Calculations on a (101)-oriented film of Y<sub>5</sub>RuAg<sub>4</sub> (about 10 Å thick (on the ordered crystal's own axes), with Zn for the outermost Ag) with HSE06 yield a computed bandgap of 0.00 eV.
Calculations on the (001) surface of CaCu4P2 [P42/mnm] (7.5 Å film) with r2SCAN yield a computed bandgap of 0.00 eV.